{"formula": "ScSb3Se6", "sg": "R3m, no. 160", "xc": "DFT (LDA)", "electron band mass [m_0]": 0.21}
{"formula": "SrCO3", "sg": "Imm2, no. 44", "xc": "WC", "electron band mass [m_0]": 0.60}
{"formula": "Na3Ba2CaP2Bi", "sg": "Amm2, no. 38", "xc": "DFT-r2SCAN", "electron band mass [m_0]": 0.41}
{"formula": "ordered Mg0.5Hg0.5S", "sg": "Pmc21, no. 26", "xc": "PBEsol+D3(BJ)", "electron band mass [m_0]": 0.15}
{"formula": "FrTl2NbSe2S2", "sg": "Fmm2", "xc": "mBEEF", "electron band mass [m_0]": 0.85}
{"formula": "Ba2ZrMnO6", "sg": "Fm-3m, no. 225", "xc": "AM05+U+SOC", "remark": "not the ground state; doubtful", "electron band mass [m_0]": 0.43}
{"formula": "BaSr5Si2O10", "sg": "Fmm2, no. 42", "xc": "DFT-r2SCAN", "electron band mass [m_0]": 0.44}
{"formula": "BaCdSnO4", "sg": "Pmc21, no. 26", "xc": "DFT-PBEsol", "electron band mass [m_0]": 0.29}
{"formula": "NaBeSb", "sg": "P4/nmm, no. 129", "xc": "DFT-r2SCAN", "electron band mass [m_0]": 0.32}
{"formula": "KAg2InCl6", "sg": "R-3, no. 148", "xc": "DFT-PBEsol", "electron band mass [m_0]": 0.56}
{"formula": "NaCaP", "sg": "P4/nmm", "xc": "DFT-r2SCAN", "electron band mass [m_0]": 0.38}
{"formula": "BaAgBiSe3", "sg": "P21/m, no. 11", "xc": "DFT (LDA)", "electron band mass [m_0]": 0.27}
{"formula": "BaMg3O4", "sg": "Pm-3m, no. 221", "xc": "mTASK", "electron band mass [m_0]": 0.34}
{"formula": "ScAgSe2", "sg": "P-421m, no. 113", "xc": "DFT-r2SCAN", "remark": "doubtful", "electron band mass [m_0]": 1.00}
{"formula": "NaBrF4", "sg": "I-4, no. 82", "xc": "DFT (LDA)", "electron band mass [m_0]": 1.98}
{"formula": "RbLi2BiCl6", "sg": "R-3", "xc": "DFT-r2SCAN", "electron band mass [m_0]": 1.12}